Computed values

We ran HSE06 with spin–orbit coupling on Ga substituting for Ge in plane 3 (site 5, 2 Ge and 2 Si neighbors) at the a-Ti0.50(Si,Ge)0.50/Si0.5Ge0.5 interface, wide sample 7 and found that its segregation energy E_seg from the bulk is -0.37 eV and its change in electron Schottky barrier height is 0.224 eV.
We ran r²SCAN (VASP, relaxed) on Si-site As at the junction of amorphous Ti0.50Si0.50 with Si (sample no. 7, layer 2, site no. 1, local environment: 1 Ti, 4 Si) and found that its segregation energy E_seg from the bulk is -0.23 eV, its change in electron Schottky barrier height is -0.202 eV and its volume change on adding the dopant is 1.88 Å^3.
When P_Si at the a-Ti0.33Si0.67/Si contact (plane 5, site 1, 4 Si neighbours, sample 1) is calculated with HSE06 with spin–orbit coupling, the segregation energy E_seg from the bulk is -0.52 eV and the change in electron Schottky barrier height is -1.149 eV.
When an atom of phosphorus inserted among 1 Ti, 2 Ge and 4 Si neighbours in a void of the amorphous Ti0.50(Si,Ge)0.50 contact film on Si0.5Ge0.5 (sample no. 14, site no. 1) is calculated with r²SCAN (VASP, unrelaxed, k points: 2), the segregation energy E_seg from the bulk is 2.48 eV and the change in electron Schottky barrier height is 0.057 eV.
When Si-site Ga at the junction of amorphous Ti0.50Si0.50 with Si (sample no. 14, layer 2, site no. 3, local environment: 2 Ti, 4 Si) is calculated with r²SCAN (VASP, unrelaxed, k points: 2), the segregation energy E_seg from the bulk is -1.30 eV and the change in electron Schottky barrier height is 0.130 eV.
When the As_Si defect coordinated to 3 Ge and 1 Si at site 1 in plane 3 of Si0.5Ge0.5/a-Ti0.50(Si,Ge)0.50 junction sample 7 is calculated with r²SCAN (VASP, relaxed, k points: 4), the segregation energy E_seg from the bulk is -0.58 eV, the change in electron Schottky barrier height is -0.820 eV and the volume change on adding the dopant is 2.32 Å^3.
When B_Si at the a-Ti0.50Si0.50/Si contact (plane 2, site 1, 4 Si neighbours, sample 23) is calculated with r²SCAN (our DFT code, on VASP's structure, k points: 4), the segregation energy E_seg from the bulk is -0.68 eV and the change in electron Schottky barrier height is 0.170 eV.
We ran HSE06 with spin–orbit coupling on Sb for Si in plane 4 (site 1, with 4 Si as neighbours) at a contact of amorphous Ti0.50Si0.50 on Si, sample 14 and found that its segregation energy E_seg from the bulk is -0.42 eV and its change in electron Schottky barrier height is -0.512 eV.